Simulation summary

Within RPBE on r2SCAN+rVV10 geometries, a short-circuited SrRuO3/PbTiO3/SrRuO3 (001) capacitor with a tetragonal P4mm film and RuO2-terminated electrodes (17 cation layers, PbO-terminated, cubic perovskite SrRuO3 electrodes clamped to the film's in-plane lattice, abrupt interfaces, single-domain state, La-terminated top interface (all outermost film cations replaced), downward polarization away from the top interface) (remark: not checked against measurements; sensitive to spin; carriers spilled into the film in r2SCAN+rVV10, so barriers and fields reflect a pinned band edge, not the interface; a band edge is near the Fermi level in r2SCAN+rVV10, so carriers may spill into the film in the reference capacitor) is found to have a ΔΦBn (top interface, vs. stoichiometric interface) of -0.54 eV. An O atom (bonded to 2 Ga and 1 Zn; 4.00 Å from the defect) at interstitial H (charge -1; as H on metal; nearest metals Zn at 1.6 Å, Zn at 1.7 Å, Ga at 3.0 Å, Ga at 3.1 Å and Zn at 3.6 Å) in amorphous In-Ga-Zn oxide (In:Ga:Zn = 1:1:4) was studied in HSE06 on r2SCAN geometries (remark: such values missed their lab check; a learned potential made the glass; usually not the lowest form at this charge), where its ¹⁷O quadrupolar coupling constant C_Q equals 5.82 MHz. Within r²SCAN, Mn-for-Si substitutional defect at the coincidence heterointerface between C54 TiSi2(001) and Ru(0001) (one impurity atom per 0.79 nm², supercell of 1:3 surface unit cells, 29.9° in-plane rotation, 2% and 1.4% strain applied to ruthenium, indexed with a < b < c) (remark: not checked against measurements; an idealized interface, with no sites tried inside the Ru) is found to have a lowest segregation energy, referenced to a substitutional site in bulk TiSi2 (negative values favour segregation) of -0.71 eV. Within HISS, interstitial F atom in the vicinity of the a-HfO2/a-InGaZn4O7 interface (0.0 Å into the amorphous InGaZn4O7 from interface 1, bonded to 2 Hf + 1 Zn at charge -1) (remark: one site in one model; shallow levels aren't counted; includes a wider rearrangement of the stack) is found to have a most stable charge state over the full EF range of the a-InGaZn4O7 bandgap of -1 e. Within HSE06, a C–F defect pair (C(i)–F(i)) in c-silicon (total spin moment of 1 μB in the 0 charge state and 0 μB in the -1 charge state) is found to have a (0/−1) charge transition level above the VBM of 0.74 eV and a (0/−1) charge transition level below the CBM of 0.40 eV. the reaction CH3* → CH2* + H* on Si-terminated PtSi(011) (axes b < a < c) precovered with 3.8 CH3 per nm² (in-plane cell area 1.58 nm²) was studied in RPBE//rev-vdW-DF2 (remark: not checked against measurements), where its reaction energy with each species adsorbed separately equals 0.88 eV. the transition state for the gas-phase protolysis reaction Ti(OH)3Cl + H2O → Ti(OH)4 + HCl (singlet pathway) was studied in ωB97X-D3(BJ), where its r(H–Cl) for the bond being formed equals 1.52 Å and its Mayer bond order of the forming H-Cl bond equals 0.56. crystalline SiGe (F-43m) containing 6.25 Cd_Ge impurities per hundred Ge sites (1.5×10²¹ cm⁻³) (ordered alloy, neutral dopants in a periodic supercell, undoped r2SCAN lattice parameters, without SOC) was studied in LAK on r2SCAN geometries (remark: not checked against measurements), where its free-hole-to-acceptor ratio p/NA equals 2. Cl trapped at a vacancy in W (space group Pm-3n) (the lowest of the inequivalent W sites, Cl next to 8 W) was studied in r²SCAN, where its lowest of the three local vibrational mode energies of Cl (host atoms fixed) equals 22 meV, its ħω_2 of Cl in the frozen host (ω1 ≤ ω2 ≤ ω3) equals 32 meV and its highest Cl vibrational frequency ħω in the rigid-lattice approximation equals 34 meV. a short-circuited ZrB2(0001)/Zn0.67Mg0.33O(0001)/ZrB2(0001) capacitor with a wurtzite film and Zr-terminated electrodes (t = 8 cation planes, ordered alloy with the scarcer cation in zigzag chains, ZrB2 (AlB2 structure) with in-plane lattice set to the film's, uniformly polarized) was studied in LDA on r2SCAN+rVV10 geometries (remark: the same calculation in HSE06 missed its lab check; an interface reacted; sensitive to the k-mesh; carriers spilled into the film in r2SCAN+rVV10, so barriers and fields reflect a pinned band edge, not the interface), where its Schottky barrier for electrons ΦBn (P away from the contact) equals -0.81 eV, its conduction-band offset from the electrode Fermi level (P toward the interface) equals -0.10 eV, its Schottky barrier for holes ΦBp (P away from the contact) equals 2.44 eV and its hole injection barrier at the electrode to which the polarization points equals 1.73 eV. a bilayer of BiTeBr (Br-Bi-Te from the bottom) on BiTeBr (Te-Bi-Br from the bottom) in AbC AcB stacking (stacking listed bottom to top, anions in uppercase) was studied in HSE06 on r2SCAN+rVV10 geometries (remark: not checked against measurements), where its electrostatic potential offset Δφ of the upper layer relative to the lower (averaged over atomic positions) equals -16.8 mV. Within r2SCAN+rVV10 with HSE06 band edges, Rh at the Cd position (Rh(Cd)) in wurtzite cadmium sulfide (space group #186) (under the most favourable growth conditions for the dopant, Δμ_Rh = -0.24 eV and Δμ_Cd = -0.64 eV relative to the elemental phases) (remark: not checked against measurements) is found to have a defect formation energy ΔHD,q (q = +2, EF = EV) of 1.08 eV, a defect formation energy ΔHD,q (q = +1, EF = EV) of 1.30 eV, a defect formation energy ΔHD,q (q = 0, EF = EV) of 1.96 eV, a defect formation energy ΔHD,q (q = -1, EF = EV) of 4.26 eV and an E_form (EF at midgap) of 1.96 eV. One HF molecule in GeS2 in the amorphous state (at the migration bottleneck of one glass model, centred 2.38 Å from the nearest atom before gas insertion, tightest contact 2.01 Å from guest H to host S) was studied in r2SCAN+rVV10 (remark: not checked against measurements; a learned potential made the glass), where its ETS − E_gas for permeation (TS: highest point of the easiest path through the glass, gas: free-gas reference state) equals -0.08 eV, its diffusion barrier (highest point on the lowest-barrier path through the glass, relative to the lowest-energy site) equals 0.40 eV and its ZPE correction to the activation energy of permeation equals 0.05 eV. Within r²SCAN, an In atom (bonded to 5 O; to 6 O without the defect; 2.16 Å from the defect) at an O vacancy with one H 3.5 Å away (charge -1; as H on metal; the missing O was bonded to 3 In and 1 Zn; the metals nearest to the vacant site are In at 1.9 Å, In at 2.2 Å, In at 2.2 Å, In at 2.4 Å and Zn at 2.9 Å) in amorphous In-Ga-Zn-O (In:Ga:Zn = 4:2:3) (remark: such values missed their lab check, which had only other elements; a learned potential made the glass; it may ionize in a larger cell; metals trap two of the electrons, and in HSE06 such forms are almost never as stable as charge +1) is found to have an indium-115 quadrupolar coupling C_Q of -344 MHz and an electric field gradient asymmetry parameter of 0.52. Within RPBE on rescaled r2SCAN geometries, a freestanding nanowire (growth direction [100], diameter 1.01 nm) of titanium aluminide (space group #123) (indices of the four-atom cell, 20 atoms per repeat, Al10Ti10) (remark: not checked against measurements) is found to have an energy per atom relative to the bulk crystal at 0 K of 0.793 eV per atom and an excess energy per unit nominal surface area at 0 K of 1.96 J/m². Within DD-PBE0 on HSE06 geometries, interstitial Ti in zinc-blende GaAs (space group F-43m) (charge +2, spin 1, about C3v symmetry, nucleus: Ga with 4 As at 2.38 to 2.56 Å and 1 Ti at 2.66 Å, 2.66 Å from the atom with the most spin, mean of 3 alike) is found to have a net spin within the atom's Voronoi cell of 0.029 electrons.